DFT results

We ran r2SCAN with semicore states on a Ga atom (bonded to 4 O at 1.77 to 1.89 Å) in amorphous InGaZnO4 of low density (4.75 g/cm³) (defect-free, quenched sample 3) (remark: such values missed their lab check; a learned potential made the glass) and found that its nuclear quadrupole coupling constant C_Q of ⁷¹Ga is -24.1 MHz.